[PBEsol on HSE06 geometries] zinc-blende GaAs (F-43m), As on Ga's site next to B on Ga's site, charge +1, spin 1/2, about Cs symmetry, nucleus: As with 1 As at 2.49 Å and 3 Ga at 2.49 Å, 4.15 Å from the atom with the most spin, mean of 2 alike (remark: the isotropic part lacks core polarization; in a test radical the isotropic part was over 25% off the all-electron value): A_iso(⁷⁵As) = 31.8 MHz, ⁷⁵As anisotropic hyperfine constant b (A∥ = a + 2b) = 24.5 MHz